At the r²SCAN level, Hf₃Pt₃Sb₄ (space group I-43d, No. 220) shows a crystal density of 12.85 g/cm^3, an energy above the convex hull of competing phases of 100 meV per atom and a cohesive energy (E_coh) of 5.42 eV/atom.
At the r²SCAN level, Li₂MgAu₃ (space group P-3m1, No. 164) shows a crystal density of 11.01 g/cm^3, an energy above the convex hull of competing phases of 3 meV per atom, a cohesive energy (E_coh) of 3.08 eV/atom and a density of states at the Fermi level of 0.24 per eV per atom.
At the r2SCAN+rVV10 level, B2 ZnTe shows a crystal density of 7.16 g/cm^3, an energy above the convex hull of competing phases of 799 meV per atom, a cohesive energy (E_coh) of 1.83 eV/atom and a density of states at the Fermi level of 0.56 per eV per atom. In experiments on ZnTe (F-43m), the cohesive energy is 104.6 kcal/mol (atomization energy per formula unit). In experiments on ZnTe (cubic, F-43m), the density is 5.72 g/cm³ (298 K).
At the r²SCAN level, Lu₂AlSi₂ (space group Immm, No. 71) shows a crystal density of 7.62 g/cm^3, an energy above the convex hull of competing phases of -17 meV per atom, a cohesive energy (E_coh) of 5.05 eV/atom and a density of states at the Fermi level of 0.44 per eV per atom.
According to r²SCAN, Li2AuPS4 (space group I-4) has a crystal density of 3.83 g/cm^3 and a cohesive energy (E_coh) of 3.44 eV/atom.
According to r2SCAN+rVV10, LaPaN2Se (space group I4mm) has a crystal density of 8.20 g/cm^3, an energy above the convex hull of competing phases of 16 meV per atom and a cohesive energy (E_coh) of 6.75 eV/atom.
According to r²SCAN, BaMg₂Ge₂O₇ (space group C2/c, No. 15) (treated as non-magnetic) has a crystal density of 4.37 g/cm^3 and a cohesive energy (E_coh) of 5.27 eV/atom.
At the r2SCAN+D4 level, C₃SeCl (space group P2/c, No. 13) shows a crystal density of 2.80 g/cm^3 and an energy above the convex hull of competing phases of 363 meV per atom.
According to r2SCAN+rVV10, ScInSi₂Te₆ (space group R3, No. 146) has a crystal density of 5.24 g/cm^3 and a cohesive energy (E_coh) of 3.69 eV/atom.
According to r2SCAN+rVV10, Cs₃OI (space group P6₃/mmc, No. 194) has a crystal density of 4.62 g/cm^3, an energy above the convex hull of competing phases of -63 meV per atom and a cohesive energy (E_coh) of 2.83 eV/atom.
According to optB86b-vdW, TlSiP (space group P-3m1, No. 164) has a crystal density of 6.23 g/cm^3, an energy above the convex hull of competing phases of 22 meV per atom and a density of states at the Fermi level of 0.30 per eV per atom.
According to r²SCAN, CsHgAs (space group Cmcm) has a crystal density of 5.68 g/cm^3, an energy above the convex hull of competing phases of 11 meV per atom and a cohesive energy (E_coh) of 1.78 eV/atom.
According to r²SCAN, fluorite-type BaF₂ has a crystal density of 4.90 g/cm^3, an energy above the convex hull of competing phases of -848 meV per atom and a cohesive energy (E_coh) of 5.45 eV/atom. In experiments on it, the density is 4.9 g/cm³ (single crystal, Ce-activated) and the cohesive energy is 367.4 kcal/mol.
According to r²SCAN, K₃Cd₄As₄ (space group I4/mmm, No. 139) has a crystal density of 4.87 g/cm^3, an energy above the convex hull of competing phases of 37 meV per atom, a cohesive energy (E_coh) of 2.12 eV/atom and a density of states at the Fermi level of 0.25 per eV per atom.
At the r2SCAN+rVV10 level, NbO₂(CNO) (space group P1, No. 1) shows a crystal density of 3.15 g/cm^3 and a cohesive energy (E_coh) of 5.81 eV/atom.
According to r²SCAN, BiCd2O2(AsO4) (space group Cmc21) has a crystal density of 7.09 g/cm^3, an energy above the convex hull of competing phases of -26 meV per atom and a cohesive energy (E_coh) of 3.84 eV/atom.
According to r2SCAN+rVV10, Na₃LuF₆ (space group Cm, No. 8) has a crystal density of 4.68 g/cm^3, an energy above the convex hull of competing phases of 73 meV per atom and a cohesive energy (E_coh) of 4.85 eV/atom.
According to r²SCAN, V6RhGa (space group Pm-3) has a crystal density of 7.43 g/cm^3, a cohesive energy (E_coh) of 4.84 eV/atom and a density of states at the Fermi level of 0.99 per eV per atom.
At the r2SCAN+rVV10 level, TlPd2Se3 (space group R-3m) shows a crystal density of 7.77 g/cm^3, an energy above the convex hull of competing phases of 11 meV per atom and a cohesive energy (E_coh) of 3.66 eV/atom.
According to r²SCAN, YIn6P7S28 (space group I-4) has a crystal density of 2.96 g/cm^3, an energy above the convex hull of competing phases of 33 meV per atom and a cohesive energy (E_coh) of 3.54 eV/atom.
According to r2SCAN+rVV10, defect chalcopyrite HgAl₂Te₄ has a crystal density of 5.65 g/cm^3, an energy above the convex hull of competing phases of -28 meV per atom and a cohesive energy (E_coh) of 3.06 eV/atom. In experiments on it, the density is 5.816 g/cm³ (chalcopyrite type, tetragonal, X-ray density).
At the r2SCAN+rVV10 level, SbBr₃ (space group P6₃/mcm, No. 193) shows a crystal density of 4.34 g/cm^3, an energy above the convex hull of competing phases of 68 meV per atom and a cohesive energy (E_coh) of 2.40 eV/atom. Experiment gives SbBr3 (phase not stated) a density of 4.35 g/cm³ (298 K) and a cohesive energy of 2.25 eV per atom (heats of formation).
At the r2SCAN+rVV10 level, NaAsTe2 (space group R-3m) shows a crystal density of 5.21 g/cm^3, an energy above the convex hull of competing phases of 40 meV per atom and a cohesive energy (E_coh) of 2.71 eV/atom.
At the r²SCAN level, LiRaCl3 (space group I4/mcm) shows a crystal density of 4.62 g/cm^3 and a cohesive energy (E_coh) of 3.94 eV/atom.
At the r²SCAN level, MoReBe₄ (space group F-43m, No. 216) shows a crystal density of 8.81 g/cm^3, an energy above the convex hull of competing phases of -13 meV per atom, a cohesive energy (E_coh) of 5.13 eV/atom and a density of states at the Fermi level of 0.16 per eV per atom.
At the r²SCAN level, rocksaline MgMoN₂ shows a crystal density of 6.38 g/cm^3, an energy above the convex hull of competing phases of -217 meV per atom and a cohesive energy (E_coh) of 5.30 eV/atom.
According to r²SCAN, MgZn₃Ti₂O₈ (space group P222₁, No. 17) has a crystal density of 4.92 g/cm^3, an energy above the convex hull of competing phases of 1 meV per atom and a cohesive energy (E_coh) of 5.31 eV/atom.
According to r²SCAN, Sm₂Ti₂O₇ (space group Fd-3m, No. 227) has a crystal density of 6.31 g/cm^3.
At the r²SCAN level, LuYRh₂ (space group Amm2, No. 38) shows a crystal density of 9.60 g/cm^3, an energy above the convex hull of competing phases of 115 meV per atom, a cohesive energy (E_coh) of 5.66 eV/atom and a density of states at the Fermi level of 0.18 per eV per atom.
According to r²SCAN, Zr₂Nb₃Al (space group P6₃/mmc, No. 194) has a crystal density of 6.89 g/cm^3, a cohesive energy (E_coh) of 5.87 eV/atom and a density of states at the Fermi level of 1.314 per eV per atom.
According to r²SCAN, Zr2TaCN2 (space group I4/mmm) has a crystal density of 9.48 g/cm^3, a cohesive energy (E_coh) of 7.57 eV/atom and a density of states at the Fermi level of 0.28 per eV per atom.
According to r2SCAN+rVV10, CaSnTe₂ (space group P4/mmm, No. 123) has a crystal density of 5.36 g/cm^3, an energy above the convex hull of competing phases of 11 meV per atom and a cohesive energy (E_coh) of 3.77 eV/atom.